Computed values

ZnO(10-10) (wurtzite, clean surface), surface Zn atom (bonded to 3 O, and to I of the adsorbate; 0.1 Å below the adsorbate-free surface's top heavy atom; one of 2 alike) beside reacted SiH2I2 (split into H2ISi (on O and Zn) and I (on Zn)), adsorbate coverage of 0.75 per nm² by HSE06 ΔSCF on r2SCAN+rVV10 geometries (remark: its lab check passed, but had no case like this; other products may be lower) => core-level Zn 2p3/2 binding-energy shift (relative to the substrate's own line) 0.76 eV